Simulation summary

Crystal & Symmetry & Case & Method & Remark & (+1/0) donor level above the valence band [eV] & Pressure coefficient of the (+1/0) transition level relative to the valence band maximum [meV/GPa] & Pressure coefficient of E$_C$ − ε(+1/0) [meV/GPa] \\
\hline
alpha-quartz silica & #154 & P–Sn complex (PSi–SnSi), most stable geometry for each charge state & r²SCAN & not checked against measurements & 3.90 & 86 & 8 \\